First-principles data

Compound & Space group & Method & Branch-point energy relative to the valence band maximum [eV] \\
\hline
Ra2ZnP2 & Ibam & an estimate of the branch point (r2SCAN+rVV10) & 0.41 \\